- amorphous Si3N4, Os on Si's site, mean over sites: HSE (remark: this method failed its lab check in oxides; a learned potential made the glass) effective correlation energy U (charge +1) 1.17 eV, effective correlation energy U (charge 0) 1.22 eV, effective correlation energy U (charge -1) 0.67 eV